Computed values

When an In atom (bonded to 5 O at 2.08 to 2.24 Å) in a-InGaO (In:Ga = 2:1) (defect-free, quenched sample 3) is calculated with r²SCAN with semicore states (remark: such values missed their lab check, which had only other elements; a learned potential made the glass), the QCC C_Q for In-115 is 164 MHz.

We ran LAK on r²SCAN geometries on an In atom (bonded to 5 O; 2.76 Å from the defect) at an O vacancy with one H 2.5 Å away (charge -1; as H on metal; the missing O was bonded to 2 In, 1 Ga and 1 Zn; the metals nearest to the vacant site are In at 1.6 Å, Ga at 1.7 Å, Zn at 2.3 Å, In at 2.6 Å and In at 3.5 Å) in amorphous In-Ga-Zn-O (In:Ga:Zn = 2:3:1) (remark: such values missed their lab check, which had only other elements; a learned potential made the glass; metals trap two of the electrons, and in HSE06 such forms are almost never as stable as charge +1) and found that its QCC C_Q for In-115 is 269 MHz.

When an In atom (bonded to 5 O; 3.00 Å from the defect) at an O vacancy (charge 0; the missing O was bonded to 1 In and 2 Ga; nearest metals Ga at 1.1 Å, Ga at 1.7 Å, In at 2.6 Å, In at 3.0 Å and Zn at 3.3 Å) in amorphous In-Ga-Zn-O (In:Ga:Zn = 2:1:1) is calculated with r2SCAN meta-GGA (remark: such values missed their lab check, which had only other elements; a learned potential made the glass), the QCC C_Q for In-115 is -188 MHz and the asymmetry parameter of the nuclear quadrupole interaction is 0.72.

We ran HSE06 on r²SCAN geometries on an In atom (neighbours O at 2.11, 2.14, 2.18 and 2.27 Å; H at 1.76 Å; nearest metal Zn at 2.91 Å; 1.76 Å from the defect) at an O vacancy holding two H (charge 0; as two H on metals; the missing O was bonded to 2 In and 2 Zn; nearest metals In at 2.0 Å, Zn at 2.0 Å, Zn at 2.2 Å, In at 2.7 Å and Ga at 3.3 Å) in a-InGaZnO<sub>4</sub> (cooling rate 3 K/ps) (remark: such values missed their lab check, which had only other elements; a learned potential made the glass; the sign means little, as η is near 1) and found that its QCC C_Q for In-115 is 404 MHz and its asymmetry parameter of the nuclear quadrupole interaction is 0.94.

When an In atom (neighbours O at 2.01, 2.12, 2.34, 2.46 and 2.57 Å; H at 1.73 Å; nearest metal Zn at 3.09 Å; 1.73 Å from the defect) at interstitial H (charge -1; as H on metal; nearest metals In at 1.7 Å, Zn at 1.8 Å, In at 2.1 Å, In at 3.3 Å and In at 3.4 Å) in amorphous In-Zn oxide (In:Zn = 2:1) is calculated with LAK on r²SCAN geometries (remark: such values missed their lab check, which had only other elements; a learned potential made the glass; usually not the lowest form at this charge), the QCC C_Q for In-115 is -398 MHz and the asymmetry parameter of the nuclear quadrupole interaction is 0.84.

When an In atom (bonded to 5 O; 3.58 Å from the defect) at an O vacancy (charge 0; the missing O was bonded to 2 In and 2 Zn; nearest metals Zn at 1.8 Å, In at 1.9 Å, Zn at 2.1 Å, In at 2.4 Å and Ga at 3.4 Å) in amorphous In-Ga-Zn-O (In:Ga:Zn = 4:2:3) is calculated with HSE06 on r²SCAN geometries (remark: such values missed their lab check, which had only other elements; a learned potential made the glass), the QCC C_Q for In-115 is 171 MHz.

We ran r2SCAN meta-GGA on an In atom (bonded to 5 O; 2.79 Å from the defect) at interstitial H (charge +1; as a hydroxyl; nearest metals Zn at 2.6 Å, In at 2.6 Å, In at 2.7 Å, In at 2.7 Å and In at 2.8 Å) in amorphous In-Ga-Zn oxide (In:Ga:Zn = 5:1:3) (remark: such values missed their lab check, which had only other elements; a learned potential made the glass) and found that its QCC C_Q for In-115 is -180 MHz and its asymmetry parameter of the nuclear quadrupole interaction is 0.66.

When an In atom (bonded to 6 O; 3.75 Å from the defect) at interstitial H (charge -1; as a hydroxyl; nearest metals Zn at 2.3 Å, Zn at 2.4 Å, Zn at 2.5 Å, Zn at 2.6 Å and In at 2.8 Å) in amorphous In-Ga-Zn-O (In:Ga:Zn = 2:1:3) is calculated with r2SCAN meta-GGA (remark: such values missed their lab check, which had only other elements; a learned potential made the glass; metals trap two of the electrons, and in HSE06 such forms are almost never as stable as charge +1; includes a lasting rearrangement of the glass), the QCC C_Q for In-115 is -151 MHz and the asymmetry parameter of the nuclear quadrupole interaction is 0.81.

We ran r2SCAN meta-GGA on an In atom (bonded to 5 O; 3.37 Å from the defect) at an O vacancy (charge 0; the missing O was bonded to 1 In and 3 Zn; nearest metals Zn at 1.7 Å, Zn at 1.7 Å, Zn at 1.7 Å, In at 2.5 Å and In at 3.4 Å) in amorphous In-Zn oxide (In:Zn = 1:5) (remark: such values missed their lab check, which had only other elements; a learned potential made the glass) and found that its QCC C_Q for In-115 is -95 MHz and its asymmetry parameter of the nuclear quadrupole interaction is 0.42.

We ran r2SCAN meta-GGA on an In atom (neighbours O at 2.07, 2.09, 2.09, 2.13 and 2.27 Å; nearest metal Zn at 3.03 Å; 2.8 Å from the defect) at interstitial H (charge +1; as a hydroxyl; nearest metals Zn at 2.4 Å, Zn at 2.5 Å, Zn at 2.7 Å, In at 2.8 Å and Zn at 3.0 Å) in amorphous In-Zn oxide (In:Zn = 1:3) (remark: such values missed their lab check, which had only other elements; a learned potential made the glass) and found that its QCC C_Q for In-115 is 293 MHz and its asymmetry parameter of the nuclear quadrupole interaction is 0.36.

We ran r²SCAN with semicore states on an In atom (bonded to 6 O at 2.10 to 2.37 Å) in a-InGaO (In:Ga = 1:1) (defect-free, quenched sample 6) (remark: such values missed their lab check, which had only other elements; a learned potential made the glass) and found that its QCC C_Q for In-115 is -207 MHz.

When an In atom (bonded to 6 O; 3.83 Å from the defect) at an O vacancy (charge 0; the missing O was bonded to 4 In; nearest metals In at 1.9 Å, In at 1.9 Å, In at 2.3 Å, In at 2.4 Å and In at 3.8 Å) in amorphous In-Zn oxide (In:Zn = 5:1) is calculated with r2SCAN meta-GGA (remark: such values missed their lab check, which had only other elements; a learned potential made the glass; it may ionize in a larger cell), the QCC C_Q for In-115 is 89 MHz and the asymmetry parameter of the nuclear quadrupole interaction is 0.83.

When an In atom (bonded to 4 O and 1 H; to 5 O without the defect; 1.97 Å from the defect) at an O vacancy holding one H (charge -1; as H on metal; the missing O was bonded to 3 In and 1 Ga; nearest metals In at 2.1 Å, In at 2.2 Å, Ga at 2.5 Å, In at 2.7 Å and In at 3.6 Å) in a-InGaO (In:Ga = 3:1) is calculated with r2SCAN meta-GGA (remark: such values missed their lab check, which had only other elements; a learned potential made the glass; it may ionize in a larger cell; metals trap two of the electrons, and in HSE06 such forms are almost never as stable as charge +1), the QCC C_Q for In-115 is 251 MHz and the asymmetry parameter of the nuclear quadrupole interaction is 0.68.

We ran LAK on r²SCAN geometries on an In atom (bonded to 6 O at 2.09 to 2.54 Å) in amorphous In-Ga-Zn-O (In:Ga:Zn = 3:1:1) (defect-free, quenched sample 8) (remark: such values missed their lab check, which had only other elements; a learned potential made the glass; the sign means little, as η is near 1) and found that its QCC C_Q for In-115 is 182 MHz.

When an In atom (bonded to 5 O; 2.29 Å from the defect) at an O vacancy (charge 0; the missing O was bonded to 2 In and 2 Zn; nearest metals Zn at 2.1 Å, Zn at 2.2 Å, In at 2.3 Å, In at 2.6 Å and Zn at 3.3 Å) in a-InZnO (In:Zn = 1:2) is calculated with r2SCAN meta-GGA (remark: such values missed their lab check, which had only other elements; a learned potential made the glass), the QCC C_Q for In-115 is -275 MHz and the asymmetry parameter of the nuclear quadrupole interaction is 0.38.

We ran r2SCAN meta-GGA on an In atom (bonded to 6 O; 3.80 Å from the defect) at an O vacancy with one H 2.9 Å away (charge -1; as H on metal; the missing O was bonded to 3 In and 1 Zn; the metals nearest to the vacant site are In at 1.9 Å, In at 2.1 Å, Zn at 2.2 Å, In at 2.2 Å and In at 3.6 Å) in amorphous In-Ga-Zn oxide (In:Ga:Zn = 4:1:1) (remark: such values missed their lab check, which had only other elements; a learned potential made the glass; it may ionize in a larger cell; metals trap two of the electrons, and in HSE06 such forms are almost never as stable as charge +1) and found that its QCC C_Q for In-115 is 361 MHz and its asymmetry parameter of the nuclear quadrupole interaction is 0.32.

We ran LAK on r²SCAN geometries on an In atom (bonded to 6 O at 2.13 to 2.32 Å) in amorphous In-Ga oxide (In:Ga = 1:5) (defect-free, quenched sample 8) (remark: such values missed their lab check, which had only other elements; a learned potential made the glass) and found that its QCC C_Q for In-115 is -137 MHz.

We ran r2SCAN meta-GGA on an In atom (bonded to 6 O; 2.59 Å from the defect) at an O vacancy holding two H (charge +2; as one H on metal and a hydroxyl; the missing O was bonded to 2 In and 1 Ga; nearest metals Ga at 1.8 Å, In at 2.3 Å, In at 2.4 Å, Zn at 3.4 Å and Zn at 3.7 Å) in amorphous In-Ga-Zn-O (In:Ga:Zn = 5:1:6) (remark: such values missed their lab check, which had only other elements; a learned potential made the glass) and found that its QCC C_Q for In-115 is -172 MHz and its asymmetry parameter of the nuclear quadrupole interaction is 0.60.

When an In atom (bonded to 4 O; to 6 O without the defect; 2.04 Å from the defect) at an O vacancy (charge 0; the missing O was bonded to 2 In and 2 Ga; nearest metals Ga at 1.7 Å, Ga at 1.8 Å, In at 2.0 Å, In at 2.4 Å and In at 3.5 Å) in amorphous In-Ga-Zn-O (In:Ga:Zn = 3:2:1) is calculated with LAK on r²SCAN geometries (remark: such values missed their lab check, which had only other elements; a learned potential made the glass; includes a lasting rearrangement of the glass; the sign means little, as η is near 1), the QCC C_Q for In-115 is -298 MHz.

When an In atom (bonded to 6 O at 2.05 to 2.46 Å) in amorphous In2O3 (defect-free, quenched sample 7) is calculated with LAK on r²SCAN geometries (remark: such values missed their lab check, which had only other elements; a learned potential made the glass; the sign means little, as η is near 1), the QCC C_Q for In-115 is 113 MHz.

We ran r²SCAN with semicore states on an In atom (bonded to 5 O at 2.09 to 2.31 Å) in amorphous In-Ga-Zn-O (In:Ga:Zn = 10:1:1) (defect-free, quenched sample 5) (remark: such values missed their lab check, which had only other elements; a learned potential made the glass) and found that its QCC C_Q for In-115 is 264 MHz.

When an In atom (bonded to 5 O; 3.84 Å from the defect) at interstitial H (charge -1; as a hydroxyl; nearest metals Zn at 2.7 Å, Ga at 2.7 Å, Ga at 2.9 Å, In at 2.9 Å and Ga at 3.2 Å) in amorphous In-Ga-Zn oxide (In:Ga:Zn = 1:3:2) is calculated with r2SCAN meta-GGA (remark: such values missed their lab check, which had only other elements; a learned potential made the glass; metals trap two of the electrons, and in HSE06 such forms are almost never as stable as charge +1), the QCC C_Q for In-115 is 234 MHz and the asymmetry parameter of the nuclear quadrupole interaction is 0.82.

When an In atom (bonded to 6 O; 3.92 Å from the defect) at an O vacancy holding two H (charge 0; as two H on metals; the missing O was bonded to 2 In, 1 Ga and 1 Zn; nearest metals In at 2.0 Å, In at 2.2 Å, Ga at 2.3 Å, Zn at 2.8 Å and Ga at 3.3 Å) in amorphous In-Ga-Zn-O (In:Ga:Zn = 3:1:2) is calculated with r2SCAN meta-GGA (remark: such values missed their lab check, which had only other elements; a learned potential made the glass; includes a lasting rearrangement of the glass), the QCC C_Q for In-115 is 257 MHz and the asymmetry parameter of the nuclear quadrupole interaction is 0.62.

We ran r2SCAN meta-GGA on an In atom (bonded to 4 O; 3.79 Å from the defect) at an O vacancy holding two H (charge +2; as one H on metal and a hydroxyl; the missing O was bonded to 3 In and 1 Zn; nearest metals Zn at 1.8 Å, In at 2.2 Å, In at 2.3 Å, In at 2.8 Å and In at 3.0 Å) in a-InZnO (In:Zn = 1:1) (remark: such values missed their lab check, which had only other elements; a learned potential made the glass) and found that its QCC C_Q for In-115 is 313 MHz and its asymmetry parameter of the nuclear quadrupole interaction is 0.26.